Computed values

Calculations on the Au-Cu compound AuCu (No. 166) with MACE-MPA-0 (machine-learned potential) yield an energy difference ΔE with respect to the I41/amd phase of 53.54 meV atom⁻¹.